We ran PET-OMAD-S (machine-learned potential) on V4Ca5SrO14 (Amm2) (remark: doubtful: the cell and its end members may not have kept one structure) and found that its mixing energy relative to Sr3V2O7 and Ca3V2O7 in the I4/mmm structure is 8.705 meV/atom.